{"compound": "layer of Br adatoms on the (111) surface of Mo", "system": "1.2 nm² of surface per periodic cell", "method": "r2SCAN+rVV10//rev-vdW-DF2", "mean formation energy per adsorbate (10.0 per nm², against Br2(g)) [eV]": -2.41}